Calculated properties

Calculations on the (100) surface of orthorhombic VIr (a half-occupied layer of Ir termination above V) with r²SCAN yield a WF of 4.34 eV.

With r²SCAN with HSE06 band edges, we obtain for Pm incorporated on the Zr sublattice in Zr(PO4)F (C2/c, monoclinic) (optimal growth conditions for forming the defect) (remark: further charges may be stable) a formation energy with the Fermi level at midgap of 1.39 eV.